DFT results

Compound & Space group & Theory & Result \\
\hline
HfZr$_2$Al & No. 123 & r²SCAN & average volume per atom 20.7 Å³ per atom \\
LiMgPtSb & F-43m & HSE06 & calculated energy gap including spin-orbit interaction 0.00 eV \\
FrPbBiCl6 & P312 & r2SCAN+rVV10 & average volume per atom 38.6 Å³ per atom \\
Hf$_2$RhCu$_3$ & No. 99 & r²SCAN & elastic tensor component C$_{11}$ 186 GPa; elastic tensor component C$_{12}$ 161 GPa; elastic tensor component C$_{13}$ 117 GPa; elastic tensor component C$_{33}$ 288 GPa; elastic tensor component C$_{44}$ 63.5 GPa; elastic tensor component C$_{66}$ 116 GPa \\